DFT results

orthorhombic TiMo2TaSi4 [Pmm2] (+1.2% equibiaxial strain in (100)) was studied in LAK (remark: doubtful), where its DOS near E_F (about ±0.2 eV) equals 0.382 states/eV per atom.
Within WC, AuInGeSe4 [I-4] (remark: doubtful: the gap is so narrow that the bands may be inverted) is found to have a hole effective mass m_h* harmonically averaged over directions of 0.087 m_e.
Within DFT (PBEsol), cubic ZrTl6 [Fm-3m] (with the lattice vectors of ZrIn6) (remark: doubtful) is found to have a DOS near E_F (about ±0.2 eV) of 0.438 states/eV per atom.
Within r2SCAN meta-GGA, Mg4La2AuAg [Amm2] is found to have a mean atomic volume of 25 A^3/atom.
rhombohedral RbRhS2 [R3m] was studied in BEEF-vdW, where its mean atomic volume equals 22 A^3/atom.
Within MACE-MPA-0 (machine-learned potential), ScO2 [Fm-3m] is found to have an energy relative to the C2/m phase of 273.9 meV per atom.
Within r2SCAN meta-GGA, rhombohedral ordered CoPSe0.75S0.25 [R3] (+1% equibiaxial strain in (11-20)) is found to have an E(ε) − E(0) of 2.866 meV per atom and an average in-plane stress (tensile positive) of 3.320 GPa.
Within r2SCAN+rVV10, GePtS2Te2 [P-3m1] is found to have a formation energy from the elements of -0.3 eV per atom.